Computed values

Calculations on SnCdSe$_2$ (No. 99) (cell parameters taken from CdSnS$_2$) with rev-vdW-DF2 yield a mean distance to the nearest neighbour of 2.780 Å and a mean distance from the Se site to its 4 nearest neighbours of 2.819 Å.

With PBE, we obtain for Sc$_2$MgO$_4$ (No. 227) an electron effective mass of 0.90 m_e.

Calculations on perovskite CsCdF3 with r2SCAN0 yield a theoretical smallest direct gap of 8.060 eV.

Calculations on ordered Hf$_{0.75}$Zr$_{0.25}$S$_{1.75}$Se$_{0.25}$ (No. 8) (-2.4% [010] uniaxial strain) with PBE+D3(BJ) yield a longest distance from Zr to its first shell of neighbours of 2.667 Å and a mean transverse strain of 0.389 %.